First-principles data

- zinc-blende gallium phosphide (space group F4̄3m, No. 216): DFT-LDA effective mass of electrons 0.31 m0; vs experiment: electron mass 0.25 m_e (n-type, cyclotron mass, B along [100], pulsed-field cyclotron resonance)
- orthorhombic Sr₂YTaF₁₂ (space group C222, No. 21): BLYP (remark: doubtful) effective mass of electrons 8.62 m0
- monoclinic GeSi₂N₄ (space group P2₁/m, No. 11), pressure: 15 GPa: vdW-DF-C09 effective mass of electrons 0.48 m0
- trigonal Sr₃Hf₂SnO₉ (space group P3̄m1, No. 164), ε_biax = -1.6% in the (0001) plane: DFT (PBEsol) effective mass of electrons 0.40 m0
- cubic rubidium hexaiodoplatinate: DFT (r2SCAN) effective mass of electrons 0.36 m0
- trigonal In₃GaTe₂S₂ (space group P3m1, No. 156), +1.5% (0001) biaxial strain, out-of-plane dimension fixed: r²SCAN+D3(BJ) effective mass of electrons 0.14 m0
- monoclinic Ge₃Si₃N₈ (space group C2, No. 5): GLLB-SC effective mass of electrons 0.36 m0
- tetragonal germanium dioxide, ε_biax = -1% in the (100) plane: DFT (PBEsol) effective mass of electrons 0.25 m0